Relaxed structures from a DFT study of a neutral C atom on Ge's site in clean Ge(001)-2×1

They can include metastable forms and reference structures, such as a clean host or a free molecule. Learned potentials proposed many of the starting structures, and made any amorphous part.

A slab (CGe111H16), relaxed in r2SCAN+rVV10 with the first 32 atoms held:
128
Lattice="11.3144 0 0 0 11.3144 0 0 0 32.5" pbc="T T F"
H 3.415 0.586 6
H 9.072 0.586 6
H 5.071 2.242 6
H 10.728 2.242 6
H 0.586 3.415 6
H 6.244 3.415 6
H 2.242 5.071 6
H 7.899 5.071 6
H 3.415 6.244 6
H 9.072 6.244 6
H 5.071 7.899 6
H 10.728 7.899 6
H 0.586 9.072 6
H 6.244 9.072 6
H 2.242 10.728 6
H 7.899 10.728 6
Ge 4.243 1.414 7
Ge 9.9 1.414 7
Ge 1.414 4.243 7
Ge 7.072 4.243 7
Ge 4.243 7.072 7
Ge 9.9 7.072 7
Ge 1.414 9.9 7
Ge 7.072 9.9 7
Ge 0 0 8.414
Ge 5.657 0 8.414
Ge 2.829 2.829 8.414
Ge 8.486 2.829 8.414
Ge 0 5.657 8.414
Ge 5.657 5.657 8.414
Ge 2.829 8.486 8.414
Ge 8.486 8.486 8.414
Ge 1.416 1.413 9.818
Ge 7.071 1.416 9.825
Ge 4.243 4.244 9.824
Ge 9.899 4.241 9.818
Ge 1.413 7.073 9.824
Ge 7.073 7.07 9.818
Ge 4.243 9.899 9.818
Ge 9.9 9.9 9.823
Ge 2.831 0 11.229
Ge 8.486 0 11.236
Ge 0 2.826 11.224
Ge 5.659 2.833 11.24
Ge 2.828 5.658 11.236
Ge 8.485 5.654 11.229
Ge 0 8.488 11.239
Ge 5.657 8.483 11.225
Ge 4.242 1.412 12.644
Ge 9.906 1.416 12.643
Ge 1.408 4.237 12.639
Ge 4.247 7.075 12.643
Ge 9.897 7.065 12.643
Ge 1.419 9.906 12.648
Ge 7.066 9.894 12.639
Ge 7.075 4.25 12.655
Ge 0.003 0.004 14.063
Ge 2.818 2.821 14.052
Ge 8.501 2.835 14.059
Ge -0.001 5.651 14.055
Ge 5.654 5.664 14.069
Ge 2.842 8.496 14.057
Ge 8.472 8.471 14.051
Ge 5.66 11.311 14.054
Ge 1.429 7.066 15.446
Ge 9.896 9.881 15.444
Ge 1.411 1.42 15.489
Ge 7.089 1.407 15.452
Ge 4.233 4.232 15.457
Ge 9.905 4.249 15.49
Ge 7.059 7.081 15.497
Ge 4.247 9.912 15.486
Ge 5.659 2.812 16.847
Ge 0.002 8.467 16.844
Ge 2.827 0.006 16.907
Ge 0.01 2.843 16.918
Ge 2.832 5.656 16.872
Ge 8.472 5.654 16.904
Ge 5.656 8.513 16.925
Ge 8.499 11.295 16.86
Ge 4.265 1.432 18.301
Ge 9.898 1.386 18.281
Ge 7.034 4.217 18.284
Ge 1.431 4.277 18.33
Ge 4.223 7.071 18.3
Ge 9.909 7.084 18.283
Ge 1.386 9.878 18.271
Ge 7.088 9.944 18.332
Ge 8.411 2.737 19.671
Ge 2.912 2.895 19.723
Ge 5.65 5.656 19.707
Ge 11.283 5.67 19.738
Ge 2.754 8.447 19.703
Ge 8.55 8.533 19.711
Ge 0.014 11.301 19.705
Ge 5.662 0.043 19.766
Ge 1.54 1.377 21.018
Ge 9.891 4.094 21.006
Ge 7.19 7.012 21.033
Ge 4.251 9.819 21.038
Ge 4.269 4.312 21.236
Ge 1.34 7.088 21.206
Ge 9.909 9.954 21.194
Ge 7.036 1.461 21.274
Ge 0.054 2.713 22.394
Ge 5.699 8.379 22.402
Ge 2.964 0.003 22.483
Ge 8.468 5.429 22.488
Ge 2.745 5.678 22.631
Ge 5.842 3.124 22.748
Ge 11.295 8.558 22.657
Ge 8.449 11.297 22.656
C 7.093 4.476 23.666
Ge 1.29 4.162 23.939
Ge 9.676 1.668 23.976
Ge 4.132 7.187 23.989
Ge 9.68 7.214 24.005
Ge 6.989 9.768 23.962
Ge 1.507 10.008 24.017
Ge 4.156 1.681 24.085
Ge 6.311 6.14 24.461
Ge 10.423 5.061 24.684
Ge 4.895 10.763 24.746
Ge 0.547 0.87 24.76
Ge 8.349 3.567 25.173
Ge 7.84 7.923 25.524
Ge 2.278 2.532 25.592
Ge 3.26 9.005 25.606

A slab (CGe111H16), relaxed in r2SCAN+rVV10 with the first 32 atoms held:
128
Lattice="11.3144 0 0 0 11.3144 0 0 0 32.5" pbc="T T F"
H 3.415 0.586 6
H 9.072 0.586 6
H 5.071 2.242 6
H 10.728 2.242 6
H 0.586 3.415 6
H 6.244 3.415 6
H 2.242 5.071 6
H 7.899 5.071 6
H 3.415 6.244 6
H 9.072 6.244 6
H 5.071 7.899 6
H 10.728 7.899 6
H 0.586 9.072 6
H 6.244 9.072 6
H 2.242 10.728 6
H 7.899 10.728 6
Ge 4.243 1.414 7
Ge 9.9 1.414 7
Ge 1.414 4.243 7
Ge 7.072 4.243 7
Ge 4.243 7.072 7
Ge 9.9 7.072 7
Ge 1.414 9.9 7
Ge 7.072 9.9 7
Ge 0 0 8.414
Ge 5.657 0 8.414
Ge 2.829 2.829 8.414
Ge 8.486 2.829 8.414
Ge 0 5.657 8.414
Ge 5.657 5.657 8.414
Ge 2.829 8.486 8.414
Ge 8.486 8.486 8.414
Ge 1.415 1.414 9.818
Ge 7.072 1.415 9.825
Ge 4.244 4.244 9.825
Ge 9.899 4.242 9.818
Ge 1.414 7.072 9.825
Ge 7.071 7.071 9.817
Ge 4.242 9.9 9.818
Ge 9.901 9.9 9.824
Ge 2.829 0.001 11.227
Ge 8.487 -0.001 11.237
Ge -0.001 2.828 11.224
Ge 5.66 2.832 11.24
Ge 2.828 5.658 11.238
Ge 8.483 5.656 11.225
Ge 0.001 8.487 11.24
Ge 5.656 8.485 11.224
Ge 4.24 1.412 12.642
Ge 9.906 1.418 12.644
Ge 1.408 4.237 12.642
Ge 4.248 7.076 12.644
Ge 9.892 7.065 12.64
Ge 1.42 9.907 12.649
Ge 7.066 9.894 12.64
Ge 7.078 4.251 12.653
Ge 0.005 0.008 14.062
Ge 2.82 2.821 14.053
Ge 8.5 2.834 14.061
Ge 11.303 5.649 14.051
Ge 5.659 5.667 14.065
Ge 2.841 8.496 14.059
Ge 8.474 8.475 14.052
Ge 5.655 11.31 14.052
Ge 7.076 1.411 15.449
Ge 1.411 7.071 15.436
Ge 9.893 9.894 15.443
Ge 1.419 1.416 15.493
Ge 4.235 4.24 15.451
Ge 9.908 4.242 15.497
Ge 7.067 7.079 15.498
Ge 4.249 9.909 15.491
Ge 5.651 2.818 16.847
Ge 2.816 5.661 16.849
Ge 11.312 8.481 16.839
Ge 2.831 0 16.916
Ge 0.022 2.837 16.924
Ge 8.477 5.65 16.909
Ge 5.663 8.508 16.925
Ge 8.49 11.309 16.856
Ge 4.264 1.436 18.309
Ge 9.901 1.382 18.285
Ge 7.034 4.212 18.29
Ge 1.455 4.272 18.329
Ge 4.201 7.07 18.275
Ge 9.922 7.085 18.277
Ge 1.388 9.871 18.283
Ge 7.097 9.945 18.332
Ge 8.442 2.76 19.676
Ge 5.585 5.63 19.671
Ge 0.014 5.693 19.714
Ge 2.769 8.447 19.71
Ge 8.546 8.515 19.703
Ge 11.312 11.283 19.71
Ge 5.673 0.051 19.762
Ge 2.904 2.875 19.751
Ge 1.452 1.413 21.044
Ge 9.885 4.191 20.989
Ge 7.039 7.072 20.959
Ge 4.208 9.886 21.046
Ge 1.392 7.067 21.226
Ge 9.937 9.893 21.208
Ge 7.078 1.457 21.265
Ge 4.276 4.288 21.275
Ge 8.471 5.663 22.337
Ge 0.01 2.826 22.405
Ge 5.633 8.44 22.388
Ge 2.915 0.073 22.479
Ge 8.455 11.242 22.631
Ge 2.745 5.622 22.696
Ge 0.006 8.491 22.691
Ge 5.906 3.097 22.755
C 7.22 4.448 23.66
Ge 9.84 1.475 23.964
Ge 9.783 7.006 23.963
Ge 4.229 7.117 23.978
Ge 7.06 9.689 23.977
Ge 1.605 9.89 24.042
Ge 4.22 1.613 24.079
Ge 1.239 4.16 24.055
Ge 8.951 3.768 24.455
Ge 6.468 6.135 24.484
Ge 0.757 0.764 24.829
Ge 4.978 10.687 24.775
Ge 10.709 5.225 25.442
Ge 8.009 7.881 25.499
Ge 2.379 2.512 25.585
Ge 3.366 8.912 25.607
